Simulation summary

BiNi2O6Tb (space group R3, no. 146) was studied in r2SCAN+U, where its magnitude of the Ni spin magnetic moment with spin-orbit coupling, excluding 4f moments equals 1.69 μB. Within r2SCAN+rVV10, Ho3PaRb3S8 (space group R-3m, no. 166) is found to have a magnitude of the Pa spin magnetic moment with spin-orbit coupling, excluding 4f moments of 0.88 μB. Within r²SCAN, Nd3Tl (space group Pm-3m, no. 221) is found to have a magnitude of the Nd spin magnetic moment with spin-orbit coupling, excluding 4f moments of 0.28 μB and a net spin magnetic moment with spin-orbit coupling, excluding 4f moments of 1.26 μB per formula unit. Se4TbU (space group C2/m, no. 12) was studied in r2SCAN+rVV10, where its magnitude of the U spin magnetic moment with spin-orbit coupling, excluding 4f moments equals 1.28 μB. Ba2TbOsO6 (space group Fm-3m) was studied in r²SCAN, where its magnitude of the Os spin magnetic moment with spin-orbit coupling, excluding 4f moments equals 1.30 μB. TbCoSn (space group Pnma) was studied in r²SCAN, where its magnitude of the Co spin magnetic moment with spin-orbit coupling, excluding 4f moments equals 1.64 μB. Within r²SCAN, AuNi4Tm (space group F-43m, no. 216) is found to have a magnitude of the Ni spin magnetic moment with spin-orbit coupling, excluding 4f moments of 0.33 μB and a net spin magnetic moment with spin-orbit coupling, excluding 4f moments of 1.07 μB per formula unit. Ba2DyO6W (space group C2/m, no. 12) was studied in r2SCAN+U, where its magnitude of the W spin magnetic moment with spin-orbit coupling, excluding 4f moments equals 0.38 μB. PmPuRb2Te4 (space group P2/m, no. 10) was studied in r2SCAN+rVV10, where its magnitude of the Pu spin magnetic moment with spin-orbit coupling, excluding 4f moments equals 4.80 μB. Within r²SCAN, Ba3Cu2Ho2O10Pt (space group C2/m, no. 12) is found to have a magnitude of the Cu spin magnetic moment with spin-orbit coupling, excluding 4f moments of 0.61 μB. K2O6PmPu (space group Fm-3m, no. 225) was studied in r²SCAN, where its magnitude of the Pu spin magnetic moment with spin-orbit coupling, excluding 4f moments equals 1.09 μB. Within r²SCAN, CuEr2O14S2Te2 (space group P-1, no. 2) is found to have a magnitude of the Cu spin magnetic moment with spin-orbit coupling, excluding 4f moments of 0.68 μB. FeNaNdO6W (space group P21, no. 4) was studied in r2SCAN+U, where its magnitude of the Fe spin magnetic moment with spin-orbit coupling, excluding 4f moments equals 3.45 μB. Within r²SCAN, O7Pr3Re (space group Cmcm, no. 63) is found to have a magnitude of the Re spin magnetic moment with spin-orbit coupling, excluding 4f moments of 0.81 μB and a net spin magnetic moment with spin-orbit coupling, excluding 4f moments of 0.46 μB per formula unit. Within r2SCAN+rVV10, Ho2Se6Tl2U (space group C2/m, no. 12) is found to have a magnitude of the U spin magnetic moment with spin-orbit coupling, excluding 4f moments of 1.89 μB. Within r2SCAN+U, SmMnTeO6 (space group Cc) is found to have a magnitude of the Mn spin magnetic moment with spin-orbit coupling, excluding 4f moments of 3.36 μB and a net spin magnetic moment with spin-orbit coupling, excluding 4f moments of 4.00 μB per formula unit. Within r²SCAN, MoO6PaTb (space group P42nm, no. 102) is found to have a magnitude of the Mo spin magnetic moment with spin-orbit coupling, excluding 4f moments of 1.03 μB and a net spin magnetic moment with spin-orbit coupling, excluding 4f moments of 1.99 μB per formula unit. Cs3PuS8Tm3 (space group R-3m, no. 166) was studied in r2SCAN+rVV10, where its magnitude of the Pu spin magnetic moment with spin-orbit coupling, excluding 4f moments equals 3.84 μB and its net spin magnetic moment with spin-orbit coupling, excluding 4f moments equals 3.85 μB per formula unit. Dy6FeTe2 (space group P-62m, no. 189) was studied in r2SCAN+rVV10, where its magnitude of the Fe spin magnetic moment with spin-orbit coupling, excluding 4f moments equals 2.47 μB and its net spin magnetic moment with spin-orbit coupling, excluding 4f moments equals 1.20 μB per formula unit. Within r2SCAN+rVV10, K3S6SmU2 (space group C2/m, no. 12) is found to have a magnitude of the U spin magnetic moment with spin-orbit coupling, excluding 4f moments of 2.38 μB and a net spin magnetic moment with spin-orbit coupling, excluding 4f moments of 5.75 μB per formula unit. Within r2SCAN+rVV10, K4NpS8Sm3 (space group R-3m, no. 166) is found to have a magnitude of the Np spin magnetic moment with spin-orbit coupling, excluding 4f moments of 3.52 μB and a net spin magnetic moment with spin-orbit coupling, excluding 4f moments of 3.87 μB per formula unit. Pr3Tl (space group Pm-3m, no. 221) was studied in r²SCAN, where its magnitude of the Pr spin magnetic moment with spin-orbit coupling, excluding 4f moments equals 0.26 μB and its net spin magnetic moment with spin-orbit coupling, excluding 4f moments equals 1.19 μB per formula unit. Within r²SCAN, N6NpPr2Sm3 (space group C2/m, no. 12) is found to have a magnitude of the Np spin magnetic moment with spin-orbit coupling, excluding 4f moments of 2.53 μB. Ho2K2PaS6 (space group C2/m, no. 12) was studied in r2SCAN+rVV10, where its magnitude of the Pa spin magnetic moment with spin-orbit coupling, excluding 4f moments equals 0.87 μB and its net spin magnetic moment with spin-orbit coupling, excluding 4f moments equals 0.95 μB per formula unit.